| Crystal | Space group | Functional | Result |
|---|---|---|---|
| C<sub>22</sub>H<sub>16</sub>N<sub>2</sub>O<sub>12</sub> | P-1, triclinic | HSE | theoretical direct gap E<sub>g</sub>^dir 4.30 eV; theoretical band gap with SOC 4.25 eV |
| Ni<sub>5</sub>RhSe<sub>8</sub> | F-43m, cubic | r²SCAN | N(E<sub>F</sub>) 0.43 per eV per atom |